First-principles data

Task: estimate the r2SCAN result for LiAu3 (space group I4/mmm).
Answer: mass density 15.10 g/cc, average distance from each atom to its closest neighbor 2.809 Å, a 3.972 Å, unit-cell parameter c 8.332 Å and mean distance between the gold site and the 12 closest atoms 2.855 Å

Q: What does PET-MAD-S 1.6 (machine-learned potential) give for TaVRe (space group #74) (uniaxial strain ε = +2% along [001])?
A: The strain-induced change in total energy is 2.852 meV/atom and the uniaxial stress (tension positive) is 3.151 GPa.

Experimentally, unstrained SiC (3C, F-43m) has a band gap of 2.2 eV (298 K).
Task: estimate the SCAN result for 3C-SiC (space group #216) (under biaxial strain of +1% in the (001) plane).
Answer: computed band gap 1.54 eV

Task: estimate the r2SCAN result for TiNbRu₂ (space group #123) (uniaxial strain ε = -1.5% along [110]).
Answer: lowest Γ-point phonon frequency excluding acoustic modes (imaginary reported as negative) 138.3 cm-1

Q: What does r2SCAN give for Ga3Al3Sb4As2 (space group Pmm2)?
A: The computed smallest direct gap is 0.686 eV.

Task: estimate the HSEsol result for Pb3Zr2TiO9 (space group Pm) (+1% biaxial strain in the (001) plane).
Answer: computed smallest direct gap 4.053 eV

Q: What does PBE give for SnZnTe2 (space group Cm) (remark: without LO-TO splitting)?
A: The top zone-centre optical mode is 167 cm-1.

Task: estimate the revTPSS result for CaPbCl₄ (space group #129) (remark: doubtful: it includes the strain energy of another functional's geometry).
Answer: heat of formation -1.59 eV per atom